Simulation summary

According to LAK on r²SCAN geometries, α-phase Ga2O3 (space group R-3c) with 6.25% of the Ga atoms replaced by Si (2.6×10²¹ cm⁻³) (periodic charge-neutral doping, pristine r2SCAN lattice constants, SOC not included) (remark: not checked against measurements) has an impurity potential seen by electrons 1.91 eV from EC at a crystal momentum transfer of 0.86 Å⁻¹ (rms matrix element × V_cell) of 25 eV Å³.

According to HSE06 on r²SCAN geometries, wurtzite CdS (P63mc) with Cl on 6.25% of the S sites (1.2×10²¹ cm⁻³) (periodic array of neutral dopants, at the undoped r2SCAN+rVV10 lattice, no spin-orbit coupling) (remark: not checked against measurements) has an impurity potential seen by electrons 0.85 eV from EC at a crystal momentum transfer of 0.47 Å⁻¹ (rms matrix element × V_cell) of 77 eV Å³.

At the LAK on r²SCAN geometries level, InGaZnO4 (R3m) with V on 11.1% of the Zn sites (1.4×10²¹ cm⁻³) (crystal with Ga and Zn in separate layers, periodic array of neutral dopants, at the undoped r2SCAN lattice, no spin-orbit coupling) (remark: not checked against measurements) shows an impurity potential seen by electrons 1.51 eV from EC at a crystal momentum transfer of 0.73 Å⁻¹ (rms matrix element × V_cell) of 24 eV Å³.

At the HSE06 on r²SCAN geometries level, Zn2SnO4 (P4122) with 12.5% Ce substitution for Sn (1.5×10²¹ cm⁻³) (periodic charge-neutral doping, pristine r2SCAN lattice constants, SOC not included) (remark: not checked against measurements) shows an impurity potential seen by electrons 1.69 eV from EC at a crystal momentum transfer of 0.81 Å⁻¹ (rms matrix element × V_cell) of 33 eV Å³.